Calculations on the reaction Hf-O + HCl → Hf-Cl + H-O of one molecule with one Hf-O bond in non-crystalline HfO₂ (lowest found in a search over such bonds) with r²SCAN+rVV10 (remark: this method missed its lab check on reaction energies; a learned potential made the glass; the search is unsure in glasses with a metal; the attacked bond doesn't fully break) yield a reaction energy ΔE referenced to the isolated molecule and the bare glass, negative if favorable of -0.67 eV. Calculations on Nb on Ti's site in cubic SrTiO3 (space group Pm-3m) with r²SCAN with HSE06 band edges (remark: a further charge may be stable; this method missed its lab check) yield an upper limit of the stable charge-state range of 1 e and a minimum stable charge q_min of 0.00 e. Calculations on the reaction NH₃* + F* → NH₂* + HF* on the Ni/Si-terminated NiSi(111) surface with harmonic transition-state theory on RPBE//rev-vdW-DF2 (remark: a lower minimum than the products' lies just after the saddle) yield a log10 of the reverse rate coefficient in s⁻¹ per surface site at 300 °C, for unit coverages of the reacting species of 10.6. With r²SCAN+rVV10//rev-vdW-DF2, we obtain for the reaction O2* → 2 O* on Ru(0001) precovered with 1.3 dmbd per nm² (1.59 nm² cell, dmbd: 2,3-dimethylbutadiene) (remark: the same calculation in rev-vdW-DF2 missed its lab check on clean surfaces' barriers; any barrier to entering the layer is left out) a TS energy vs. gas-phase reactant of -2.19 eV.